First-principles data

| formula | space group | case | theory | DOS within ~0.4 eV of E_F [states/eV per atom] |
|---|---|---|---|---|
| cubic ScIrRh6 | Fm-3m | substitutional lutetium on the scandium site, 1 out of 4 | BLYP | 0.938 |